According to r2SCAN meta-GGA, Ta at the Σ5 (210)/[001] symmetric tilt GB in body-centred cubic W (lowest-energy site, one solute atom per 0.90 nm²) has a nearest W neighbour distance from the Ta solute of 2.78 angstrom, a Bader partial charge of the Ta impurity atom of 0.89 e and a Voronoi atomic volume of segregated Ta of 19.0 Å3.